compound & space group & system & method & remark & result \\
\hline
MoNbSe4 & - & Ga_Nb in a sheet, Ga doping level: 16.7% & PBEsol & - & out-of-plane distance between the outermost atoms 3.418 Å; average bond length at the dopant site (6 nearest neighbors) 2.609 Å; relative change in area per atom -0.343 % \\
NbSSe & - & Br_Se in a sheet, Br doping level: 8.33% & PBEsol & - & out-of-plane distance between the outermost atoms 3.290 Å; average bond length at the dopant site (3 nearest neighbors) 2.684 Å; relative change in area per atom 0.011 % \\
CuTe & - & P_Te in a sheet, P doping level: 6.25% & PBE & - & out-of-plane distance between the outermost atoms 4.007 Å; average bond length at the dopant site (4 nearest neighbors) 2.404 Å; relative change in area per atom -2.527 % \\
Au & - & slab cut parallel to the (110) plane, t ≈ 9 Å, outermost Au atoms replaced with Cu & PBEsol & doubtful & out-of-plane distance between the outermost atoms 6.385 Å; nearest-neighbor distance between a substituted site and the rest of the film 2.532 Å \\
Sc2SeTe2 & - & neutral Va_Se in a sheet, supercell of 35 atoms & PBEsol & - & out-of-plane distance between the outermost atoms 6.688 Å; mean outward relaxation of the nearest neighbours around the defect 0.289 Å; maximum displacement of a host atom from its unrelaxed position 0.291 Å \\
GaInS2 & - & neutral Va_In in a sheet, supercell of 36 atoms & r2SCAN & - & out-of-plane distance between the outermost atoms 5.157 Å; mean outward relaxation of the nearest neighbours around the defect -0.401 Å; maximum displacement of a host atom from its unrelaxed position 1.772 Å \\
LuInAsCl & - & neutral Cl vacancy in a sheet, 36-atom cell & PBEsol & - & out-of-plane distance between the outermost atoms 4.918 Å; mean outward relaxation of the nearest neighbours around the defect 0.023 Å; maximum displacement of a host atom from its unrelaxed position 0.023 Å \\
BH4Rb & - & slab cut parallel to the (001) plane, ~10 Å thick, indexed on the ordered crystal's axes, outermost H replaced by Cl & PBE & - & out-of-plane distance between the outermost atoms 9.795 Å; nearest-neighbor distance between a substituted site and the rest of the film 1.790 Å \\
MoS4W & - & Ga_W in a sheet, Ga doping level: 25% & PBEsol & - & out-of-plane distance between the outermost atoms 3.151 Å; average bond length at the dopant site (6 nearest neighbors) 2.466 Å; relative change in area per atom 2.711 % \\
BiSbSeTe2 & - & neutral Bi vacancy in a sheet, 35-atom cell & PBE & - & out-of-plane distance between the outermost atoms 7.219 Å; mean outward relaxation of the nearest neighbours around the defect -0.227 Å; maximum displacement of a host atom from its unrelaxed position 0.585 Å \\
ScTeCl & - & Si substituting for Sc in a sheet, under +1% of biaxial strain in its plane, 14.3% Si & PBEsol & - & out-of-plane distance between the outermost atoms 3.197 Å; average bond length at the dopant site (6 nearest neighbors) 2.975 Å; relative change in area per atom 0.000 % \\
O2Zr & - & slab cut parallel to the (100) plane, t ≈ 9 Å, outermost Zr atoms replaced with Hf & PBE & - & out-of-plane distance between the outermost atoms 7.389 Å \\
NbS3SeW & - & neutral Va_W in a sheet, supercell of 36 atoms & PBE & - & out-of-plane distance between the outermost atoms 3.593 Å; mean outward relaxation of the nearest neighbours around the defect 0.052 Å; maximum displacement of a host atom from its unrelaxed position 0.426 Å \\
BiSb3S3Te3 & - & neutral S-on-Te antisite (site 1 of 3) in a sheet, 20-atom cell & r2SCAN & - & out-of-plane distance between the outermost atoms 7.048 Å; mean outward relaxation of the nearest neighbours around the defect -0.046 Å; maximum displacement of a host atom from its unrelaxed position 0.107 Å \\
S4SnV & C2/m & atomically thin sheet, 2 monolayers & PBE+D3(BJ) & - & out-of-plane distance between the outermost atoms 8.432 Å; average spacing between neighboring layers 5.506 Å \\
ZrMo2O8 & - & Nb substituting for Mo in a sheet, 16.7% Nb & PBE & - & out-of-plane distance between the outermost atoms 7.136 Å; average bond length at the dopant site (4 nearest neighbors) 1.855 Å; relative change in area per atom 0.502 % \\
BN & - & neutral B vacancy in a sheet, 32-atom cell & r2SCAN & - & out-of-plane distance between the outermost atoms 0.000 Å; mean outward relaxation of the nearest neighbours around the defect 0.070 Å; maximum displacement of a host atom from its unrelaxed position 0.070 Å \\
BiSb2ScTe6 & - & neutral Va_Te (site 3 of 6) in a sheet, supercell of 20 atoms & PBEsol & - & out-of-plane distance between the outermost atoms 7.293 Å; mean outward relaxation of the nearest neighbours around the defect -0.064 Å; maximum displacement of a host atom from its unrelaxed position 0.692 Å \\
BiSbTe3 & - & neutral Te_Sb in a sheet, supercell of 20 atoms & PBEsol & - & out-of-plane distance between the outermost atoms 7.538 Å; mean outward relaxation of the nearest neighbours around the defect 0.078 Å; maximum displacement of a host atom from its unrelaxed position 0.339 Å \\
SeTeW & - & neutral Se_Te in a sheet, supercell of 36 atoms & PBEsol & - & out-of-plane distance between the outermost atoms 3.779 Å; mean outward relaxation of the nearest neighbours around the defect -0.011 Å; maximum displacement of a host atom from its unrelaxed position 0.067 Å \\
HNi & - & slab cut parallel to the (001) plane, t ≈ 9 Å, outermost Ni atoms replaced with V & PBE & - & out-of-plane distance between the outermost atoms 9.073 Å; nearest-neighbor distance between a substituted site and the rest of the film 1.971 Å \\
SSeW & - & neutral Va_S in a sheet, supercell of 36 atoms & PBE & - & out-of-plane distance between the outermost atoms 3.373 Å; mean outward relaxation of the nearest neighbours around the defect -0.026 Å; maximum displacement of a host atom from its unrelaxed position 0.096 Å \\
WTe2 & - & Nb substituting for W in a sheet, 8.33% Nb & PBEsol & - & out-of-plane distance between the outermost atoms 4.199 Å; average bond length at the dopant site (8 nearest neighbors) 2.812 Å; relative change in area per atom 0.012 % \\
PtSSe & - & neutral Pt-on-S antisite in a sheet, 36-atom cell & PBEsol & - & out-of-plane distance between the outermost atoms 2.777 Å; mean outward relaxation of the nearest neighbours around the defect 0.015 Å; maximum displacement of a host atom from its unrelaxed position 0.029 Å \\